DFT results

Crystal, Symmetry, System, Method, Remark, Lattice thermal conductivity κ_L at 200 K [W m⁻¹ K⁻¹], Lattice thermal conductivity κ_L at 400 K [W m⁻¹ K⁻¹], Lattice thermal conductivity κ_L at 600 K [W m⁻¹ K⁻¹]
wurtzite AlN, P63mc, "interstitial Ti, charge +2, 2 unpaired electrons, no free-carrier scattering, 1e20 defects/cm³, averaged over directions", PBEsol (partly with r²SCAN force constants) + T-matrix and Boltzmann transport, the same calculation in r2SCAN missed its lab check on dopants that give free carriers; the defect's scattering is probably a little low; leaves out scattering by the defect's spin or reorientation, 196, 104, 74.3
wurtzite GaN, P63mc, "Ce on Ga's site, charge +1, no free-carrier scattering, 1e20 defects/cm³, averaged over directions", HSE06 (partly with r²SCAN force constants) + T-matrix and Boltzmann transport, the same calculation in r2SCAN missed its lab check on dopants that give free carriers; the defect's scattering is probably a little low, 123, 76.2, 56.9
zinc-blende GaSb, F-43m, "N on Sb's site, neutral, 1e20 defects/cm³", r²SCAN + T-matrix and Boltzmann transport, this method missed its lab check, 31.7, 17.7, 11.9
rutile SnO2, P42/mnm, "Cl on O's site, charge +1, no free-carrier scattering, 1e20 defects/cm³, averaged over directions", PBEsol (partly with r²SCAN force constants) + T-matrix and Boltzmann transport, the same calculation in r2SCAN missed its lab check on dopants that give free carriers; the defect's scattering is probably a little low, 47.3, 23.2, 15.3
sphalerite zinc telluride, -, "As atom occupying a Zn lattice site (As_Zn), charge +1, no free-carrier scattering, 1e20 defects/cm³", r²SCAN + T-matrix and Boltzmann transport, this method missed its lab check on dopants that give free carriers; the defect's scattering is probably a little low, 12.0, 7.00, 4.89
indium gallium zinc oxide, R3m, "Re atom occupying an In lattice site (Re_In), ordered model, charge +1, 3 unpaired electrons, no free-carrier scattering, 1e20 defects/cm³, averaged over directions", r²SCAN + T-matrix and Boltzmann transport, "this method missed its lab check on dopants that give free carriers; the defect's scattering is probably a little low; leaves out scattering by the defect's spin or reorientation; the real, disordered material conducts heat much less well", 37.7, 16.0, 10.1
magnesium oxide, Fm-3m, "interstitial Al (Al_i), charge +1, no free-carrier scattering, 1e20 defects/cm³", r²SCAN + T-matrix and Boltzmann transport, this method missed its lab check on dopants that give free carriers; the defect's scattering is probably a little low, 40.7, 24.3, 17.3
c-boron nitride, -, "interstitial Ti (Ti_i), neutral, 1e20 defects/cm³", PBEsol (partly with r²SCAN force constants) + T-matrix and Boltzmann transport, "the same calculation in r2SCAN missed its lab check; from a small supercell, whose images affect the defect strongly", 503, 232, 194
diamond-cubic germanium, -, "substitutional Nb (Nb_Ge), neutral, 1 unpaired electron, Nb relaxed off the site, like an interstitial beside a vacancy, 1e20 defects/cm³", HSE06 (partly with r²SCAN force constants) + T-matrix and Boltzmann transport, "the same calculation in r2SCAN missed its lab check; leaves out scattering by the defect's spin or reorientation; rough, as its electronic state depends on the k-points", 42.0, 24.6, 18.0
wurtzite InN, P63mc, "B on In's site, charge +1, 1 unpaired electron, B relaxed off the site, no free-carrier scattering, 1e20 defects/cm³, averaged over directions", HSE06 (partly with r²SCAN force constants) + T-matrix and Boltzmann transport, "the same calculation in r2SCAN missed its lab check on dopants that give free carriers; the defect's scattering is probably a little low; leaves out scattering by the defect's spin or reorientation; from a small supercell, whose images affect the defect strongly", 68.9, 40.2, 29.4
3C-silicon carbide, -, "Br atom occupying a C lattice site (Br_C), charge +1, no free-carrier scattering, 1e20 defects/cm³", r²SCAN + T-matrix and Boltzmann transport, this method missed its lab check on dopants that give free carriers; the defect's scattering is probably a little low; may not be converged in the phonon mesh, 275, 162, 117
C, Fd-3m, "Se on C's site, charge +1, 1 unpaired electron, no free-carrier scattering, 1e20 defects/cm³", PBEsol (partly with r²SCAN force constants) + T-matrix and Boltzmann transport, "the same calculation in r2SCAN missed its lab check on dopants that give free carriers; leaves out scattering by the defect's spin or reorientation; from a small supercell, whose images affect the defect strongly", 431, 333, 325
cubic aluminum antimonide, -, "Mn atom occupying an Al lattice site (Mn_Al), charge -1, 5 unpaired electrons, no free-carrier scattering, 1e20 defects/cm³", PBEsol (partly with r²SCAN force constants) + T-matrix and Boltzmann transport, the same calculation in r2SCAN missed its lab check on dopants that give free carriers; the defect's scattering is probably a little low; leaves out scattering by the defect's spin or reorientation, 34.3, 18.5, 12.5
zincite (zinc oxide), -, "Ru atom occupying a Zn lattice site (Ru_Zn), charge +2, no free-carrier scattering, 1e20 defects/cm³, averaged over directions", r²SCAN + T-matrix and Boltzmann transport, this method missed its lab check on dopants that give free carriers; the defect's scattering is probably a little low, 37.5, 21.1, 14.4
cubic indium oxide, -, "interstitial C (C_i), charge +4, no free-carrier scattering, 1e20 defects/cm³", HSE06 (partly with r²SCAN force constants) + T-matrix and Boltzmann transport, the same calculation in r2SCAN missed its lab check on dopants that give free carriers; the defect's scattering is probably a little low, 11.6, 6.58, 4.90